Computed values

When B on Mg's site next to Ga on Mg's site in MgO (Fm-3m) (charge +1, spin 1/2, about Cs symmetry, nucleus: Mg with 6 O at 2.04 to 2.12 Å and 1 B at 2.53 Å, 2.53 Å from the atom with the most spin) is calculated with HSE06 (remark: this charge is never the stable one), the quadrupole coupling eQVzz/h of ²⁵Mg is -1.51 MHz, the field-gradient asymmetry η is 0.67, the net spin on the atom (in its Voronoi cell) is 0.006 electrons and the net s spin on the atom (in its PAW sphere) is 0.002 electrons.
When Mg on Si's site next to O on C's site in 4H-SiC (P63mc) (4H polytype, charge -1, spin 1/2, on the hexagonal site of C and the quasi-cubic site of Si, about Cs symmetry, nucleus: Mg with 1 O at 2.05 Å and 3 C at 2.07 to 2.10 Å, part of the defect, 3.42 Å from the atom with the most spin) is calculated with HSE06, the quadrupole coupling eQVzz/h of ²⁵Mg is 13.7 MHz, the field-gradient asymmetry η is 0.22 and the net spin on the atom (in its Voronoi cell) is 0.003 electrons.